Formula, Symmetry, System, Functional, Result
Ti4BC, Imma, 16 GPa, MS-B86bl, electronic DOS in a window of about ±0.4 eV centered on the Fermi energy 0.634 states/eV per atom
Al2SeSCl2, Pm, "uniaxially strained by +2.4% along [010], zero transverse strain", GW (G₀W₀@HSE06), strong-absorption onset (α = 10 μm⁻¹) 6.598 eV; spectral reflectance at 589 nm 9.389 %; refractive index at 589 nm 1.884; extinction coefficient κ (λ = 589 nm) 0.000; refractive index at 193 nm 2.481; extinction coefficient κ (λ = 193 nm) 0.074
SnFe2La, P6_3/mmc, keeping the LaFe2Ge lattice, DFT-PBEsol, electronic DOS in a window of about ±0.2 eV centered on the Fermi energy 0.754 states/eV per atom; spin polarization P close to the Fermi level -2.58 %; largest atomic spin magnetic moment 1.420 Bohr magnetons; magnetocrystalline anisotropy K per atom (K > 0 for an easy axis) 0.065 meV per atom; Ku 0.568 MJ/m³; mL (most magnetic element) 0.028 Bohr magnetons
rhombohedral Se, R-3, 1.5 GPa, r²SCAN+D3(BJ), conduction-band effective mass 0.33 mₑ